When yttrium borate (Cmcm) is calculated with r2SCAN, the electric field gradient (EFG) Vzz at yttrium nuclei is 10.2 ×10²¹ V/m², the asymmetry parameter of the electric field gradient at Y is 0.07, the electric field gradient (EFG) Vzz at boron nuclei is 2.71 ×10²¹ V/m², the asymmetry parameter of the electric field gradient at B is 0.11, the unsigned quadrupole coupling constant (QCC) of B is 2.66 MHz and the maximum boron nuclear quadrupole resonance (NQR) frequency is 1.33 MHz. We ran r²SCAN+rVV10 on KNaPb2Br6 (R3) and found that its in-plane (ab) electron effective mass is 1.0 mₑ and its electron m* (∥ c) is 0.69 mₑ. We ran r²SCAN+rVV10 on uranium dibismuthide (P4/nmm) and found that its ⟨V_Bader⟩(U) is 24.2 Å^3 and its ⟨V_Bader⟩(Bi) is 33.4 Å^3. When MgGaAlTeSe3 (P1) is calculated with r²SCAN+rVV10 shifted to the HSE06 gap, the direct-transition absorption onset at α = 1 × 10⁴ cm⁻¹ is 3.03 eV, the calculated E_onset − Eg is 0.19 eV, the direct-transition absorption onset at α = 10 × 10⁴ cm⁻¹ is 3.42 eV, the direct-transition absorption coefficient α(589 nm) is 0.00 per μm and the ideal solar cell efficiency for a 0.5 μm thick absorber with direct absorption only is 4.6 %. We ran r²SCAN+U+rVV10 on FePCl8 (Pbcm) and found that its energy above the convex hull is 0.0 meV per atom and its ρ is 2.22 g/cc. When SmCoH6 (R-3m) is calculated with r2SCAN, the closest Co–H contact distance is 1.51 Å and the closest Sm–H contact distance is 2.42 Å. When ZnCoTeO6 (P-31c) is calculated with HSE06, the maximum absolute local magnetic moment on Co (atomic-sphere integration) is 0.98 μB. When K3AsSe3 (P2_13) is calculated with r²SCAN+rVV10, the occupied Se 4p band center relative to the valence band maximum is -1.25 eV. We ran r²SCAN+rVV10 on GeIrSe4 (C2/m) and found that its E_form is -0.31 eV atom⁻¹. When Y12Co6Sb (Im-3) is calculated with r2SCAN, the average partial charge on cobalt by Bader partitioning is -1.89 e and the average partial charge on antimony by Bader partitioning is -2.13 e. When Y2CBr2 (R-3m) is calculated with r²SCAN+rVV10 shifted to the HSE06 gap, the long-wavelength refractive index is 2.59, the high-frequency dielectric constant ε∞ is 6.69, the refractive index at 589 nm is 2.56, the optical anisotropy Δn in the long-wavelength limit is 0.273, the optical anisotropy Δn (589 nm) is 0.083 and the direct-transition absorption onset at α = 1 × 10⁴ cm⁻¹ is 1.66 eV. We ran r2SCAN on Sc3PtAl3Si2 (P-62m) and found that its real part of the dielectric function at 633 nm is 11 and its optical dielectric constant (imaginary part, 633 nm) is 20.